Computed values

## cubic NiAsSe (P2$_1$3)
PBE results
bulk modulus B: 102 GPa

## Ti3Ni3AlSi2 (P-62m)
r2SCAN results
bulk modulus B: 169 GPa